r²SCAN-D4/SMD//B3LYP-D4 gives the reaction of the HF2⁻ anion with GeF3–OGe(OH)3 (model compound for GeO2) that cleaves the Ge–O linkage in water (3 further explicit waters, etchant at 1 mol/L, associative path) (remark: this method missed its lab check; the change with temperature is unreliable) a decadic logarithm of the Eyring–Polanyi rate per bond in s⁻¹ at 80 °C with etchant at 1 mol dm⁻³ of 5.6.